| Formula | Space group | System | Theory | Remark | Result |
|---|---|---|---|---|---|
| HfTi3N(20-3) surface | C2/m | - | DFT-r2SCAN | - | surface energy 2.4 J/m2 |
| Nb4Ru(40-1) surface | C2/m | - | DFT-r2SCAN | - | surface energy 2.4 J/m2 |
| SmInS3 | Pmc21 | - | r2SCAN+rVV10 | - | formation energy -1.6 eV/atom |
| RuSbS | P21/c | (010) surface | the study of adsorption in HSE06+D4 (starting from r2SCAN+rVV10's structures) | - | adsorption energy of CO by HSE06+D4 -2.19 eV |
| Sc3Ni2In4 | P-6 | - | BEEF-vdW | - | density 6.60 g/cm³; energy above competing phases -7 meV/atom; states at Fermi level 0.32 per eV per atom |
| KIn2Bi2(0001) surface | P-6m2 | - | r2SCAN+rVV10 | - | work function 2.0 eV |
| Sr2ZnAsN | P21/m | - | DFT-r2SCAN | - | density 4.84 g/cm³; energy above competing phases -58 meV/atom; cohesive energy 3.54 eV/atom |
| LaB3O6 | C2/c | - | the study of doping limits (r2SCAN, against HSE06's band edges) | - | p-type doping limit above the valence-band top 1.28 eV; n-type doping limit below the conduction-band bottom 2.35 eV |
| InGeTe3 | P-31m | (0001) surface | band alignment in G0W0 (on r2SCAN's bands) | - | ionisation energy by G0W0 5.96 eV; electron affinity by G0W0 at the most stable face 5.08 eV |
| Mg4CdSe5(11-21) surface | P3m1 | - | r2SCAN+rVV10 | may be polar | surface energy 0.6 J/m2 |
| Ti16N | P-3m1 | spin-unpolarized | DFT-r2SCAN | - | density 4.61 g/cm³; cohesive energy 4.93 eV/atom; states at Fermi level 0.697 per eV per atom |
| YZr4N4(31-2) surface | C2/m | - | DFT-r2SCAN | - | work function 2.6 eV |
| In16SiAs15 | I-43m | - | r2SCAN+rVV10 | - | volume 28 Å³/atom |
| PdPt7 | Fm-3m | - | DFT-r2SCAN | - | formation energy 0.0 eV/atom |
| Na3BiO4(011) surface | P2/c | - | DFT-r2SCAN | - | surface energy 0.7 J/m2 |
| La3Cu2(11-20) surface | R-3 | - | DFT-r2SCAN | - | work function 2.7 eV |
| YO | Fm-3m | - | DFT-r2SCAN | - | bulk modulus 155 GPa |
| CaPd4P3(101) surface | P4/mmm | - | DFT-r2SCAN | - | work function 3.2 eV |
| FeCo4Al | C2/m | (310) surface | DFT-r2SCAN | - | work function 4.8 eV |
| Zn2Co3O8 | P63mc | point defect V_O^{0}, O-rich growth conditions | r2SCAN+U | - | formation energy 1.8 eV |
| Y4Ni2C5 | Pmm2 | - | DFT-r2SCAN | - | density 5.67 g/cm³; energy above competing phases -1 meV/atom; cohesive energy 6.28 eV/atom; states at Fermi level 0.24 per eV per atom |
| BiIn2GaS6(20-1) surface | P21/m | - | r2SCAN+rVV10 | - | surface energy 0.4 J/m2 |
| LiZnPS4 | I-4 | - | the study of doping limits (r2SCAN, against HSE06's band edges) | - | n-type doping limit below the conduction-band bottom 2.07 eV; p-type doping limit above the valence-band top 0.95 eV; higher doping limit 2.07 eV |
| RhSnS | P21/c | - | r2SCAN+rVV10 | - | calculated band gap 0.3 eV |